{"formula": "monoclinic hafnium oxide", "sg": "P21/c, #14", "case": "titanium at the hafnium position (Ti_Hf), charge -2, spin 1, about C1 symmetry, nucleus: O with 3 Hf at 2.10 to 2.18 Å and 1 Ti at 2.25 Å, 2.25 Å from the atom with the most spin", "xc": "HSE", "¹⁷O Fermi contact term [MHz]": 1.96, "¹⁷O axial hyperfine parameter b with A∥ = a + 2b [MHz]": -0.89, "atomic spin population (Voronoi partitioning) [electrons]": 0.039, "s contribution to the site's PAW-sphere spin magnetisation [electrons]": -0.001, "integrated p spin density inside the atomic PAW sphere [electrons]": 0.004}
{"formula": "α-quartz SiO2", "sg": "P3221", "case": "Al on Si's site next to As on Si's site, charge +1, spin 1/2, about C1 symmetry, nucleus: O with 2 Si at 1.60 to 1.63 Å, 2.62 Å from the atom with the most spin", "xc": "DD-PBE0 on HSE06 geometries", "remark": "HSE06, which gave the structure, may spread the hole too far", "¹⁷O Fermi contact term [MHz]": -1.70, "¹⁷O axial hyperfine parameter b with A∥ = a + 2b [MHz]": -3.06, "quadrupolar coupling constant χ of oxygen-17 [MHz]": -5.35, "atomic spin population (Voronoi partitioning) [electrons]": 0.014}